Calculations on the point defect Vac_Cu⁰ in orthorhombic WMoCuAl₅ (Cmmm, no. 65) (+1.5% biaxial epitaxial strain on (110) (ordered-phase indexing), 32-atom simulation cell, elemental phases as reference) with rev-vdW-DF2 (remark: doubtful: it includes the strain energy of another functional's geometry) yield an energy of formation of 1.48 eV.